Simulation summary

Crystal & Space group & Theory & Lowest optical phonon at Γ (negative if imaginary) by HSE06 [cm⁻¹] & Highest phonon at Γ without the LO shift by HSE06 [cm⁻¹] & Lowest phonon among the waves that double the cell (negative if imaginary) by HSE06 [cm⁻¹] & Most imaginary phonon (negative, or 0 if there is none) by HSE06 [cm⁻¹] & Top of the phonon spectrum by HSE06 [cm⁻¹] & Mean phonon frequency by HSE06 [cm⁻¹] \\
\hline
orthorhombic YInSe3 & Cmc21, No. 36 & harmonic phonons in HSE06+D3 (as a correction to r2SCAN+rVV10's) & 33 & 245 & 11 & 0 & 270 & 139 \\